Computed values

LDA (VWN) gives LiInBr4 [Cmmm] a conduction-band effective mass of 0.26 m₀. PBE+D3(BJ) predicts that ordered In0.5Ga0.5AlO3 [R3, no. 146] has a conduction-band effective mass of 0.28 m₀. r2SCAN+rVV10 gives SnZnTe2 [P-6m2, no. 187] (remark: doubtful) a conduction-band effective mass of 0.45 m₀. GLLB-SC gives KYSn2O6 [Amm2, no. 38] a conduction-band effective mass of 0.27 m₀.